First-principles data

ωB97M-V//r2SCAN+rVV10 run on fluorinated m-HfO2(-111) with 18.3 F/nm², reaction Hf* + 4 F* + NMe3(g) → Hf vacancy + HfF4(NMe3)(g) at a top Hf atom (originally bonded to 6 F; already out on the surface, 6.3 Å from its lattice site), in a rebuilt form of the surface, 1.31 nm² cell (remark: not checked against measurements; the surface has many rebuilt forms, and lower ones may exist; the surface is metastable, as it has a lower form) finished: overall reaction energy, normalised to the number of atoms removed = 1.30 eV
RPBE//r2SCAN+rVV10 run on bulk ZrF4 crystal (C2/c), etch reaction ZrF4(s) + NMe3(g) → ZrF4(NMe3)(g) (remark: only r2SCAN+rVV10 has a lab check's verdict) finished: overall reaction energy, normalised to the number of atoms removed = -0.20 eV
RPBE//r2SCAN+rVV10 run on α-AlF3(01-12) at its sixfold site, reaction Al* + 3 F* + 3 HI(g) → Al vacancy + AlI3(g) + 3 HF(g) at a top Al atom (originally bonded to 6 F), 1.92 nm² cell (remark: r2SCAN+rVV10 missed its lab check on which materials etch) finished: overall reaction energy, normalised to the number of atoms removed = 4.15 eV
rev-vdW-DF2//r2SCAN+rVV10 run on CuCl(110), reaction Cu* + Cl* + SMe2(g) → Cu vacancy + CuCl(SMe2)(g) at a top Cu atom (originally bonded to 3 Cl), 1.60 nm² cell (remark: not checked against measurements; the whole slab distorted, so it may not be the real surface) finished: overall reaction energy, normalised to the number of atoms removed = 0.65 eV